{"compound": "FeTeS", "space_group": "No. 31", "method": "HSE06 hybrid DFT", "calculated smallest direct gap [eV]": 1.416}
{"compound": "ordered CuIn0.5Ga0.5O2", "space_group": "No. 164", "system": "neutral Li interstitial defect (Li_i), 32-atom supercell, referenced to the pure elements", "method": "r2SCAN meta-GGA", "remark": "doubtful: it includes the strain energy of another functional's geometry", "formation energy [eV]": -0.1}
{"compound": "YSc2AlN4", "space_group": "No. 12", "system": "(010) facet, t_film = 6.4 Å", "method": "GGA-PBEsol", "remark": "doubtful: it includes the strain energy of another functional's geometry", "surface energy [J/m²]": 2.3}
{"compound": "NiTiCl6", "space_group": "No. 146", "method": "MACE-MPA-0+D3(BJ) (machine-learned potential)", "volume [Å³ per atom]": 23}
{"compound": "BaLaGaO4", "space_group": "No. 19", "method": "LAK", "remark": "doubtful: it includes the strain energy of another functional's geometry", "formation energy [eV per atom]": -3.1}
{"compound": "TiO2", "space_group": "No. 62", "system": "neutral O vacancy defect (Vac_O) (3-fold site), 24 atoms/cell", "method": "GGA-PBE", "mean outward shift of the defect site's first shell of neighbours [Å]": 0.007, "largest shift of a host atom [Å]": 0.335}
{"compound": "Ga4Al2P3Sb3", "space_group": "Cm", "method": "DFT-LDA", "remark": "doubtful: the gap is so narrow that the bands may be inverted", "electron effective mass [electron masses]": 0.11}
{"compound": "CoNiB2", "space_group": "No. 11", "system": "(100) facet, t_film = 11.1 Å", "method": "GGA-PBE", "density of states within about 0.2 eV of the Fermi level [states/eV per atom]": 0.598}
{"compound": "ordered W0.75Mo0.25Si2", "space_group": "No. 65", "system": "substitutional Ta on the W site (Ta_W) (site 1 of 2), on 1 of 9 sublattice sites", "method": "rSCAN", "density of states within about 0.4 eV of the Fermi level [states/eV per atom]": 0.170}
{"compound": "ordered Si0.625Ge0.375", "space_group": "No. 215", "method": "GGA-PBE", "density [g/cm³]": 3.451, "mean distance to the nearest neighbour [Å]": 2.396, "lattice constant a [Å]": 5.566, "mean distance from Si to its 4 nearest neighbours [Å]": 2.404, "mean distance from Ge to its 4 nearest neighbours [Å]": 2.420}
{"compound": "ZrGa2-type TiAl2", "system": "(010) facet, t_film = 18.2 Å", "method": "GGA-PBE", "work function [eV]": 4.2}
{"compound": "α-PbO2-type GeO2", "space_group": "Pbcn", "system": "(100) surface, 8.6 Å film", "method": "r2SCAN meta-GGA", "electron affinity [eV]": 6.4}
{"compound": "Ga2Al3Sb5", "space_group": "Cm", "method": "r2SCAN meta-GGA", "formation energy [eV per atom]": -0.2}
{"compound": "Sc3AlN", "space_group": "Pm-3m", "system": "neutral N vacancy, 40-atom cell, from the pure elements", "method": "rVV10", "remark": "doubtful: it includes the strain energy of another functional's geometry", "formation energy [eV]": 4.9}
{"compound": "TaSiC2", "space_group": "No. 156", "system": "substitutional In on the Ta site (In_Ta), on 1 of 9 sublattice sites", "method": "SCAN", "density of states within about 0.4 eV of the Fermi level [states/eV per atom]": 0.291}
{"compound": "Pb3Sn2S5", "space_group": "C2/m", "system": "(010) surface, 11.7 Å film", "method": "GGA-PBEsol", "calculated band gap [eV]": 0.9}